manganese monoantimonide, (10-10)-oriented slab, about 10 Å thick, with Bi for the outermost Sb by LDA => electronic density of states near the Fermi level (within about 0.2 eV) 0.938 states/eV per atom, spin polarization near the Fermi level -23.14 %, maximum local spin moment 3.015 μ_B
MoTi (Cmme) by LDA => electronic density of states near the Fermi level (within about 0.2 eV) 1.371 states/eV per atom
WVN2(11-20) slab (P-6m2), 4.2 Å film by PBE => electronic density of states near the Fermi level (within about 0.2 eV) 0.987 states/eV per atom
Ge2SbAuTe5 (P3m1) by r²SCAN => electronic density of states near the Fermi level (within about 0.2 eV) 0.597 states/eV per atom
LaGa2, (10-11) film, about 9 Å thick, with Ag for the outermost Ga by PBE => electronic density of states near the Fermi level (within about 0.2 eV) 0.852 states/eV per atom
rock salt zirconium mononitride(0 0 1) slab (Fm-3m), 6.8 Å film by PBE+rVV10L => electronic density of states near the Fermi level (within about 0.2 eV) 0.335 states/eV per atom
Ru2TiTa(1 1 0) slab (P4/mmm), 6.6 Å film by PBE => electronic density of states near the Fermi level (within about 0.2 eV) 0.815 states/eV per atom
MnP-type platinum monosilicide(1 0 0) slab, 11.2 Å film by PBEsol => electronic density of states near the Fermi level (within about 0.2 eV) 0.270 states/eV per atom
C16 FeZr2(1 0 1) slab, 4.2 Å film by LDA => electronic density of states near the Fermi level (within about 0.2 eV) 1.273 states/eV per atom
NbMoS4 (Cm), sheet, 2 layers by PBE+D3(BJ) => electronic density of states near the Fermi level (within about 0.2 eV) 0.339 states/eV per atom
face-centered cubic zirconium by PBEsol => electronic density of states near the Fermi level (within about 0.2 eV) 1.429 states/eV per atom, Fermi velocity averaged over the Fermi surface 5.063 10⁵ m/s
monoclinic cupric fluoride (P21/c) by r²SCAN => electronic density of states near the Fermi level (within about 0.2 eV) 0.623 states/eV per atom
AuTlP2(11-20) slab (R3m), 4.0 Å film by r²SCAN => electronic density of states near the Fermi level (within about 0.2 eV) 0.463 states/eV per atom
Ni2CoSi6(1 1 0) slab (Immm), 6.2 Å film by LDA => electronic density of states near the Fermi level (within about 0.2 eV) 0.168 states/eV per atom
GeSi4C(0 1 0) slab (Imm2), 3.7 Å film by r²SCAN => electronic density of states near the Fermi level (within about 0.2 eV) 0.347 states/eV per atom
RbFeS2 (C2/c), (001) surface, 7.2 Å film by r²SCAN => electronic density of states near the Fermi level (within about 0.2 eV) 0.355 states/eV per atom, spin polarization near the Fermi level 81.69 %, maximum local spin moment 2.864 μ_B